{"formula": "V6N", "sg": "P-31m, no. 162", "xc": "SevenNet-l3i5 (machine-learned potential)", "remark": "without LO-TO splitting", "ω_max(Γ) [cm⁻¹]": 444}
{"formula": "In4GaAlN3As3", "sg": "Cm, no. 8", "case": "under 5 GPa", "xc": "PBEsol", "density of states within about 0.4 eV of the Fermi energy [states/eV per atom]": 0.184}